Simulation summary

* Mg2HfO4 (C2/m), (010)-oriented surface, 8.2 Å thick film: HSE06 ionization energy 5.31 eV